Compound & Symmetry & Method & Density of states within about 0.4 eV of the Fermi level [states/eV per atom] \\
\hline
Nb$_2$TaSiGe & Pmc2$_1$, orthorhombic & BEEF-vdW & 0.552 \\
Sn5SSe5Te4 & P3m1 & DFT (r2SCAN) & 0.235 \\